B2GP-PLYP-D3(BJ)//ωB97X-D3(BJ) run on the gas-phase dissociative electron attachment e⁻ + BF(NH2) → B(NH2) + F⁻ (remark: not checked against measurements) finished: 0 K thermochemical threshold energy = 2.29 eV
PBE0-D3(BJ)//ωB97X-D3(BJ) run on the gas-phase ion-pair formation e⁻ + TaO2 → TaO⁺ + O⁻ + e⁻ (remark: not checked against measurements) finished: 0 K thermochemical threshold energy = 13.23 eV
HSE06 on r²SCAN geometries run on intrinsic (111) stacking fault in compositionally disordered zinc-blende Ga0.25In0.75As, no solute enrichment or depletion (remark: the same calculation in r2SCAN missed its lab check) finished: SFE = 28.0 mJ/m²
rev-vdW-DF2//r²SCAN+rVV10 run on amorphous HfO2 with 6.7 OH per nm², reaction O-H* + HfCp2Me2 → O-Hf(C5H5)Me2* + CpH (HfCp2Me2 = bis(cyclopentadienyl)dimethylhafnium) at a full inhibitor layer of bis(dimethylamino)dimethylsilane (bound by SiMe2(NMe2)2 + H* → SiC4H12N* + C2H7N; 1.7 per nm²), less one molecule per cell,, 1.19 nm² cell (remark: not checked against measurements; includes a rearrangement of the surface; one patch of a glass that a learned potential made) finished: energy change of reaction from isolated reactants to adsorbed products = -0.66 eV
harmonic transition-state theory on rev-vdW-DF2 run on surface reaction CCH2CHCCCH2CHC* + O* ⟶ CCHCH2CCCHCHC* + OH* on the Ir(111) slab (remark: this method missed its lab check on barriers) finished: log₁₀(k1/s⁻¹), forward step, per site with θ = 1 for each adsorbed reactant, T = 200 °C = 1.7, log₁₀(k1/s⁻¹), forward step, per site with θ = 1 for each adsorbed reactant, T = 300 °C = 3.8, log₁₀(k1/s⁻¹), forward step, per site with θ = 1 for each adsorbed reactant, T = 400 °C = 5.2, log10 of the reverse rate constant in s⁻¹ at 300 °C, per site at unit coverages = 3.7
HSE06 hybrid DFT run on TaOsTe4 (Pmn21), r2SCAN structure, axes a < b < c (remark: without dispersion, so weakly bound layers or chains may lie too far apart) finished: ρ₀λ product along a (constant mean free path approximation) = 26.7 ×10⁻¹⁶ Ω m², ρλ along the b axis at constant λ = 161 ×10⁻¹⁶ Ω m², ρ₀λ product along c (constant mean free path approximation) = 367 ×10⁻¹⁶ Ω m², resistivity × mean free path (constant MFP, based on direction-averaged conductivity) = 64.6 ×10⁻¹⁶ Ω m²
transition-state theory on rev-vdW-DF2//r²SCAN+rVV10 run on bare ruthenium(0001), reaction HfCp(NMe2)3 → Hf(C5H5)(NMe2)2* + NMe2* (HfCp(NMe2)3 = (cyclopentadienyl)tris(dimethylamido)hafnium) at a full inhibitor layer of trimethylamine (bound by NMe3 → C3H8N* + ½ H2; 3.2 per nm²), less one molecule per cell,, 1.57 nm² slab cell, gas phase at 10 Pa (remark: not checked against measurements; an unconfirmed saddle; the inhibitors move aside, over an unknown barrier; with estimated vibrations) finished: log10 of the first-order rate constant for reaction of the adsorbed species, in s⁻¹, at 250 °C = -10.5
PBEsol ΔSCF on r²SCAN+rVV10 geometries run on pristine NiAl (110) facet, O atom (bonded to 2 H, and to Al of the surface) of intact adsorbed H2O, θ = 1.08 nm⁻² (remark: not checked against measurements) finished: work-function-corrected O 1s binding energy shift vs. O with 2 bonded H neighbours in H2O vapour (Φ of the adsorbate-free surface added) = -1.00 eV
r²SCAN-D4//ωB97X-D3(BJ) run on gaseous cyclohexanone (remark: this method's mean absolute error is over its lab check's limit) finished: first vertical ionization energy = 8.81 eV
HSE06-D3//r²SCAN+rVV10 run on XeF2 adsorbed on the amorphous Al2O3 surface carrying 7.2 OH per square nanometre, coverage 0.90 × 10¹⁴ cm⁻², molecular state (remark: not checked against measurements; one small patch, and a learned potential made the glass; the surface is metastable, as it has a lower form; at best metastable, as a reacted form is lower in r2SCAN+rVV10) finished: adsorption energy, defined as E(adsorbate/surface) − E(surface) − E(free adsorbate) = -0.81 eV
ωB97X-D3(BJ) run on reactant complex of the gas-phase reaction Ru(cyclo[CHCHCHCHN])(EtCp) + Si(OH)(NH2)3 → Ru(OSi(NH2)3)(EtCp) + cyclo[CHCHCHCHNH], singlet; second reactant: a molecular model of a silanol on nitride; surface modeled: silicon nitride finished: entropy minus the summed entropies of the isolated reactants, all at 1 bar and 298 K = -187.0 J/(mol K), Hirshfeld charge of the first reactant fragment = 0.07 e
r2SCAN meta-GGA run on amorphous-phase InGaZnO4, In atom (neighbours O at 2.03, 2.08, 2.09, 2.25 and 2.49 Å; nearest metal Ga at 3.23 Å; 4.23 Å from the defect) at an O vacancy (charge +1; the missing O was bonded to 1 In, 2 Ga and 1 Zn; nearest metals Ga at 1.8 Å, Zn at 2.1 Å, In at 2.3 Å, Ga at 2.3 Å and Ga at 3.4 Å) (remark: a learned potential made the glass; it may ionize in a larger cell; this form is never the stable one in HSE06) finished: s-channel spin population in the atom's projector augmented-wave sphere = 0.009 electrons, atomic p spin population (PAW sphere) = 0.004 electrons, nd↑ − nd↓ in the atom's PAW sphere = 0.000 electrons
rev-vdW-DF2//r²SCAN+rVV10 run on clean AlAs (110), reaction In (adatom) + Al (top layer) → In (top layer) + Al (adatom) (an adatom's exchange into the top layer), 1.36 nm² simulation cell (remark: not checked against measurements) finished: E_act = 1.52 eV, Ea,rev = 0.47 eV
rev-vdW-DF2//r²SCAN+rVV10 run on amorphous Si3N4 surface with 4.3 NH2 nm⁻² and 4.3 NH nm⁻², reaction Mo(C6H6)2 → Mo(C6H6)* + C6H6, 1.16 nm² periodic slab model (remark: r2SCAN+rVV10 missed its lab check on barriers; a lower path may exist; its edge-sharing tetrahedra may be unusually reactive; one patch of a glass that a learned potential made; the saddle may be that of another motion; the slab has a lower form) finished: activation energy from the adsorbed state = 2.07 eV
r²SCAN + harmonic transition-state theory run on W (Im-3m), migration of the chlorine interstitial (remark: not checked against measurements; most of the impurity would be trapped at vacancies, so a measured diffusivity would be lower) finished: log₁₀ D (D in m²/s) at 100 °C = -9.5, log₁₀ D (D in m²/s) at 400 °C = -8.4, log₁₀ D (D in m²/s) at 800 °C = -7.9, diffusion Ea (local Arrhenius slope, 400 °C) = 0.18 eV, log10 of the diffusion pre-exponential factor D0 (m²/s) at 400 °C = -7.1
B3LYP-D4/C-PCM run on intermediate in the aqueous cleavage of the Ga-O bond of Ga(OH)2(H2O)-OIn(OH)2(H2O) (a cluster model of an oxide of In, Ga, Zn or Sn, such as IGZO or ITO) by F⁻, 3 further explicit waters, etchant at 1 mol/L, a path on which the metal first binds the new group; at this point: with the bond whole and a new group other than water on the metal finished: Ga-O bond distance (bond to the leaving group) = 1.913 angstrom, d(Ga–F) of the new bond = 1.935 angstrom, ∠(new bond, bond to LG) = 93 °
RPBE + transition-state theory with r²SCAN vibrations run on Cu (Fm-3m), Cu divacancy (remark: the same calculation in r2SCAN missed its lab check on diffusion in compounds, but not in pure metals) finished: log10(D_defect / cm² s⁻¹) at 300 °C = -6.6
harmonic transition-state theory on optB88-vdW//rev-vdW-DF2 run on surface reaction Al(CH3)(ads) + H(ads) → Al(ads) + CH4(ads) on Al/Sc-terminated Al3Sc(111) (remark: the same calculation in rev-vdW-DF2 missed its lab check on barriers) finished: log₁₀(k1/s⁻¹), forward step, per site with θ = 1 for each adsorbed reactant, T = 200 °C = -9.5, log₁₀(k1/s⁻¹), forward step, per site with θ = 1 for each adsorbed reactant, T = 300 °C = -5.5, log₁₀(k1/s⁻¹), forward step, per site with θ = 1 for each adsorbed reactant, T = 400 °C = -2.7, log10 of the reverse rate constant in s⁻¹ at 300 °C, per site at unit coverages = -3.7
DFT (PBEsol) run on Ta (Im-3m), step running along the [1-10] direction on the (110) facet, 11-fold coordinated Ta atom (neighbors within 3.41 Å) on the stepped (5 5 -2) surface with 8.2 Å wide terraces and unreconstructed single-layer steps finished: outward displacement from the bulk position normal to the vicinal surface = -0.01 angstrom, mean bond strain with respect to the bulk crystal = -0.7 %, occupied d-band center relative to the Fermi level = -1.58 eV
HSE06 on r²SCAN geometries run on amorphous indium gallium zinc oxide with an atomic ratio of In:Ga:Zn = 1:3:6, O atom (neighbours Zn at 1.82 Å (which has 3 O), Zn at 1.87 Å (3 O), Zn at 1.88 Å (4 O); 3.6 Å from the defect) at an O vacancy (charge +1; the missing O was bonded to 1 Ga and 3 Zn; nearest metals Zn at 1.7 Å, Zn at 1.9 Å, Zn at 2.2 Å, Zn at 2.9 Å and Ga at 2.9 Å) (remark: not checked against measurements; a learned potential made the glass; this form is never the stable one in HSE06) finished: one-third of the trace of the ¹⁷O hyperfine tensor = -20.6 MHz, principal value of A(¹⁷O) with the smallest magnitude = -14.4 MHz, intermediate-magnitude ¹⁷O A-tensor principal component = -14.4 MHz, ¹⁷O hyperfine principal value (largest in magnitude) = -32.9 MHz
PBE0-D3(BJ)/SMD//B3LYP-D4 run on acid hydrolysis of the Si–N bond of Si(NH2)2-NH in the Si(NH2)2NH(SiH2NH)2 ring (silicon nitride cluster model) with H3O⁺ in aqueous solution, associative pathway, 3 additional explicit waters, etchant concentration 1 mol/L (remark: this method missed its lab check) finished: complexation free energy at 25 °C (reactant complex minus separated reactants) = -27.9 kJ mol⁻¹, ΔG‡(TS1) vs. separated reactants (Si–O formation, 25 °C) = 8.1 kJ mol⁻¹, ΔG for forming the first intermediate, an adduct, from the separate reactants at 25 °C = -7.4 kJ mol⁻¹, Gibbs free energy change from the isolated reactants to the second transition state (involving 2 H transfers) at 25 °C = 6.3 kJ mol⁻¹, G_rel of intermediate 2 (adduct, 25 °C, reference: reactants at infinite separation) = -17.8 kJ mol⁻¹, Gibbs free energy of TS3 (2 H transfers) relative to the separated reactants at 25 °C = 3.5 kJ mol⁻¹
r2SCAN meta-GGA run on wurtzite AlN alloyed with Y at 25% of cation sites, where Y-containing and Y-free basal cation planes alternate, Al36Y12N48 supercell, cell relaxed to zero stress, no domain walls (remark: the same calculation in r2SCAN+rVV10 missed its lab check) finished: piezoelectric coefficient d33 = 7.9 pm/V, piezoelectric coefficient d31 = -3.5 pm/V, piezoelectric coefficient d15 = -7.5 pm/V, thin-film piezoelectric coefficient d33,f along c, substrate-clamped = 5.02 pm/V
rev-vdW-DF2 on r²SCAN+rVV10 geometries run on amorphous SiBCN with 8% H (modelled as Si28B24N54C8H10), reaction Si-N + H2O → Si-OH + H-N of one molecule with one Si-N bond, at one 1.74 Å bond picked as typical, with the attacked Si bonded to 4 N, and the leaving N to 1 B and 2 Si at angles of 116° and 121° to the bond (remark: barely checked against measurements; the glass is a bond-switching model; other bonds change too; this glass's gap and easiest reactions may be those of defects; probably about 0.2 eV too low, to judge by coupled cluster on molecules; the attacked bond doesn't fully break) finished: barrier height ΔE‡ relative to the infinitely separated molecule and glass = 1.23 eV, barrier height from the molecule's lowest-energy configuration adjacent to the bond = 1.07 eV
ωB97M-V//ωB97X-D3(BJ) run on loss of H⁻ from gaseous RuH2(CO)4⁻ to give RuH(CO)4 (remark: not checked against measurements) finished: dissociation energy at 0 K = 2.55 eV